r2SCAN molecular dynamics gives one impact of a neutral 25 eV Cl atom on bare Cu(111) (incident along the normal, on a line that passes 0.71 Å from Cu at the top and 1.90 Å from Cu at the top, slab at 0 K, depths below the host's highest atom, negative above it) (remark: one trajectory, not a mean) a ΔE_pot at 37 fs of 6.19 eV, a ΔE_pot at 48.5 fs of 3.70 eV, a ΔE_pot at 70.6 fs of 9.14 eV, a ΔE_pot at 94.6 fs of 11.92 eV, a ΔE_pot at 107.4 fs of 12.92 eV and a ΔE_pot at 134.7 fs of 13.58 eV.
r2SCAN molecular dynamics gives one impact of a neutral 8 eV He atom on bare W(100) (incident along the normal, on a line that passes 0.77 Å from W at the top and 1.23 Å from W 1.5 Å below the top, slab at 0 K, depths below the host's highest atom, negative above it) (remark: one trajectory, not a mean) a ΔE_pot at 20.1 fs of 1.83 eV, a ΔE_pot at 23.9 fs of 1.23 eV, a ΔE_pot at 31.1 fs of 0.40 eV, a ΔE_pot at 37.9 fs of 0.22 eV, a ΔE_pot at 41.3 fs of 0.21 eV and a ΔE_pot at 48.1 fs of 0.17 eV.
r2SCAN molecular dynamics predicts that one impact of a neutral 50 eV Ar atom on bare Si(100) p(2x2) slab with tilted dimers (incident at 75° from the normal, on a line that passes 0.90 Å from Si at the top and 1.96 Å from Si 0.7 Å below the top, slab at 0 K, depths below the host's highest atom, negative above it) (remark: one trajectory, not a mean) has a ΔE_pot at 112.8 fs of 6.71 eV and a ΔE_pot at 153.3 fs of 8.21 eV.
r2SCAN molecular dynamics gives one impact of a neutral 56 eV Ar atom on C(0001) (graphite) (incident along the normal, aimed at a point 0.1 Å from the highest C atom, on a line that passes 0.10 Å from C at the top and 1.36 Å from C at the top, slab at 0 K, depths below the host's highest atom, negative above it) (remark: the total energy wasn't well conserved; one trajectory, not a mean) a ΔE_pot at 31.7 fs of 34.49 eV, a ΔE_pot at 70 fs of 39.28 eV, a ΔE_pot at 90.1 fs of 34.95 eV, a ΔE_pot at 104.1 fs of 33.79 eV, a ΔE_pot at 117.2 fs of 29.28 eV and a ΔE_pot at 130.4 fs of 28.58 eV.
r2SCAN molecular dynamics predicts that the recoil ejection of SiCl from the surface of (2×1)-reconstructed Si0.5Ge0.5(100) surface with every dimer atom capped by a single Cl (T = 0 K, supercell area 1.22 nm², one trajectory following a 7.69 eV outward normal recoil of the whole SiCl species, with its Si atom 2.03 Å deeper than the topmost atom and 3 Si–Ge bonds to the surface) has a ΔE_pot at 125.2 fs of 5.82 eV, a ΔE_pot at 150.55 fs of 5.92 eV and a ΔE_pot at 179.85 fs of 6.13 eV.
r2SCAN molecular dynamics predicts that the recoil ejection of NH2 from the surface of aminated monoclinic HfO2(001), with 3.8 bridging NH2 and 3.8 bridging OH per nm² (T = 0 K, supercell area 1.06 nm², one trajectory following a 5.858 eV outward normal recoil of the whole NH2 species, with its N atom 0.82 Å deeper than the topmost atom and 2 N–Hf bonds to the surface) has a ΔE_pot at 6.54 fs of 1.04 eV, a ΔE_pot at 13.57 fs of 2.48 eV, a ΔE_pot at 22.39 fs of 3.60 eV, a ΔE_pot at 34.17 fs of 4.30 eV, a ΔE_pot at 50.67 fs of 4.67 eV and a ΔE_pot at 70.17 fs of 4.99 eV.
r2SCAN molecular dynamics gives the recoil ejection of H from the surface of α-cristobalite SiO2(101) with 4.9 single silanols per nm² (outward normal impulse on an outermost hydrogen atom bound to 1 surface oxygen atom, recoil energy 7.426 eV, one trajectory in a 1.63 nm² simulation cell at 0 K) a ΔE_pot at 1.46 fs of 0.95 eV, a ΔE_pot at 3.12 fs of 3.09 eV, a ΔE_pot at 5.22 fs of 4.67 eV, a ΔE_pot at 9.16 fs of 5.32 eV and a ΔE_pot at 14.97 fs of 5.59 eV.
r2SCAN molecular dynamics gives the recoil ejection of Cl from the surface of β-Si3N4(0001) with 6.0 NH2 and 6.0 NH per nm², then modified (added HCl: 0.7 per nm²) (kick along the outward normal to the Cl atom, which has no covalent bonds to the surface and is outermost, 1.50 nm² cell at 0 K, one trajectory after a recoil of 5.736 eV) a ΔE_pot at 10.3 fs of 0.22 eV, a ΔE_pot at 19.3 fs of 0.60 eV, a ΔE_pot at 28.3 fs of 0.99 eV, a ΔE_pot at 38.8 fs of 1.36 eV and a ΔE_pot at 49.3 fs of 1.66 eV.
r2SCAN molecular dynamics predicts that one impact of a neutral 25 eV H atom on single-layer MoS2 nanosheet (incident along the normal, aimed at a point 0.1 Å from the highest Mo atom, on a line that passes 1.77 Å from S at the top and 1.80 Å from S at the top, slab at 0 K, depths below the host's highest atom, negative above it) (remark: one trajectory, not a mean) has a ΔE_pot at 53.7 fs of 0.58 eV.
r2SCAN molecular dynamics predicts that one impact of a neutral 6.8 eV Xe atom on bare Pt(111) surface (incident axis tilted 30° from the surface normal, two top-layer Pt atoms 1.18 and 1.58 Å off axis, slab T = 0 K, depth from the top host atom (+ below, − above)) (remark: one trajectory, not a mean) has a ΔE_pot at 369.2 fs of 1.16 eV.
r2SCAN molecular dynamics gives one impact of a neutral 25 eV H atom on bare Ru(0001) surface (impact along the surface normal, target point offset 0.1 Å from the highest Ru, initial lateral distances 0.10 Å to top Ru and 1.48 Å to subsurface Ru (2.0 Å deep), substrate temperature 0 K, depths referenced to the highest host atom, positive inward) (remark: the pseudopotentials make the closest collision's repulsion too high; one trajectory, not a mean; leaves out the loss to the electrons, which may be larger) a ΔE_pot at 0.1 fs of -0.38 eV, a ΔE_pot at 1 fs of -1.65 eV, a ΔE_pot at 1.9 fs of -2.53 eV, a ΔE_pot at 2.8 fs of 8.84 eV, a ΔE_pot at 3.3 fs of 24.67 eV and a ΔE_pot at 4.4 fs of -1.15 eV.
r2SCAN molecular dynamics predicts that one impact of a neutral 15 eV Ar atom on bare Mo(110) surface (launched straight down at a 0 K slab, toward a spot 0.1 Å from the middle of the widest space between top atoms, on a line 1.56 Å from one top Mo and 1.72 Å from a second, depths counted down from the highest host atom, negative values lying above it) (remark: one trajectory, not a mean) has a ΔE_pot at 1.3 fs of -0.03 eV, a ΔE_pot at 8.9 fs of 0.03 eV, a ΔE_pot at 16.6 fs of 0.38 eV, a ΔE_pot at 24.4 fs of 1.51 eV, a ΔE_pot at 32.9 fs of 5.01 eV and a ΔE_pot at 41.6 fs of 10.31 eV.